## PdSeS [P2$_1$/c], (010) face, slab thickness = 8.5 Å
vdW-DF2 results
CBM depth below vacuum: 5.01 eV

## NaCuSe [P4/nmm], (100) surface, 10.1 Å film
revPBE results
CBM depth below vacuum: 3.16 eV

## 3C-GaP, (110) face, slab thickness = 3.9 Å
HSE06@PBE results
CBM depth below vacuum: 3.44 eV
experiment: electron affinity 3.45 eV (single crystal, (110) face, cleaved surface, approximate preliminary value, photoemission)

## Ga2AlP2As [Cm], (010) surface, 7.8 Å film
DFT (LDA) results
CBM depth below vacuum: 4.35 eV

## SiGe [Pmma], (100) face, H-terminated 15.8 Å slab
revPBE results
CBM depth below vacuum: 3.55 eV

## B1 LiCl, (001) face, slab thickness = 12.8 Å
DFT-PBE results
CBM depth below vacuum: 1.12 eV

## 1T-HfS$_2$ [P$\bar{3}$m1], freestanding sheet, 2-layer
r2SCAN+rVV10 results
CBM depth below vacuum: 5.19 eV

## WMoSe$_3$Te [P2/m], freestanding sheet, 1-layer-thick film
DFT-PBE results
remark: doubtful
CBM depth below vacuum: 3.44 eV

## Ba2CdAs2 [Cmc21], (100) surface, 4.6 Å film
HSE06@PBE results
CBM depth below vacuum: 1.42 eV

## SnPtS4 [P2/m], sheet, 1 layer
r2SCAN+rVV10 results
CBM depth below vacuum: 4.96 eV

## orthorhombic ZnAs, (001) face, slab thickness = 3.8 Å
DFT-PBE results
CBM depth below vacuum: 3.62 eV

## PtPBr [P3m1], sheet, 1 layer
optB88-vdW results
remark: doubtful
CBM depth below vacuum: 4.56 eV

## CdZnS$_2$ [R3m], (11$\bar{2}$0) face, slab thickness = 8.0 Å
PBE+D3(BJ) results
CBM depth below vacuum: 3.94 eV

## Ga$_3$NAs$_2$ [Imm2], (100) face, slab thickness = 7.5 Å
r2SCAN+D4 results
CBM depth below vacuum: 3.82 eV

## CdI2-type HfSe$_2$, freestanding sheet, 4-layer
LAK results
CBM depth below vacuum: 4.95 eV

## wurtzite ZnSe, (10$\bar{1}$0) face, slab thickness = 10.3 Å
DFT (LDA) results
CBM depth below vacuum: 4.06 eV
experiment: ZnSe (F-43m): electron affinity 4.09 eV (approximate value)